Simulation summary

reaction CO2* → CO* + O* on Al/Ni-terminated NiAl(110) precovered with 4.3 CO per nm², cell cross-section 0.94 nm^2
functional: optB88-vdW//rev-vdW-DF2
remark: the same calculation in rev-vdW-DF2 missed its lab check on clean surfaces' barriers; the saddle is mainly another motion than the bond's breaking
activation barrier relative to the adsorbed reactant: 0.49 eV
reverse barrier referenced to the products adsorbed separately: 1.46 eV
difference in gas-referenced transition-state energy between the covered and clean surfaces (covered − clean): -0.20 eV